{"formula": "tetragonal PbFe2S4", "sg": "No. 87", "xc": "DFT-r2SCAN", "E_f [eV atom⁻¹]": -0.54}
{"formula": "Au2HgSnTe4", "sg": "I-42m", "xc": "MACE-MPA-0 (machine-learned potential)", "polycrystalline shear modulus in the Voigt-Reuss-Hill approximation [GPa]": 9.04, "Young's modulus (Voigt–Reuss–Hill average) [GPa]": 25.17, "second-order elastic constant C11 [GPa]": 45.72, "second-order elastic constant C12 [GPa]": 36.86, "second-order elastic constant C13 [GPa]": 34.82, "second-order elastic constant C33 [GPa]": 45.42}
{"formula": "orthorhombic La2In3GaAl4", "sg": "No. 38", "xc": "DFT-HSE06", "electronic DOS in a window of about ±0.4 eV centered on the Fermi energy [states/eV per atom]": 0.413, "highest zone-center phonon frequency of the computed cell [1/cm]": 277.9, "mixing enthalpy with respect to I4/mmm LaGa2Al2 and I4/mmm LaIn2Al2 [meV per atom]": 1.066}
{"formula": "cubic Mo6PtAl", "sg": "No. 200", "xc": "DFT-PBEsol", "electronic DOS in a window of about ±0.2 eV centered on the Fermi energy [states/eV per atom]": 0.650, "polycrystalline shear modulus in the Voigt-Reuss-Hill approximation [GPa]": 128.9, "Young's modulus (Voigt–Reuss–Hill average) [GPa]": 333.0, "second-order elastic constant C11 [GPa]": 512.4, "second-order elastic constant C12 [GPa]": 143.9, "second-order elastic constant C44 [GPa]": 101.1}